First-principles data

RuAcPN in P4/nmm, No. 129
functional: DFT (r2SCAN)
absorption of a small sphere in water (400 to 700 nm): 8.9 μm²/μm³
absorption of a small sphere in water (700 to 1350 nm): 9.3 μm²/μm³

Al₂MnCl₈ in C2/c, No. 15
functional: r2SCAN+U+rVV10
mean spins with what they induce (Mn): 5 μB

Nb₇Ta₂Ti₃ in Immm, No. 71
functional: DFT (r2SCAN)
elastic constant (C44): 43.0 GPa
elastic constant (C55): 18.6 GPa
elastic constant (C66): 46.9 GPa

K2TeI4Cl2 in C2/m
functional: r2SCAN+rVV10
mean electron effective mass: 0.41 electron masses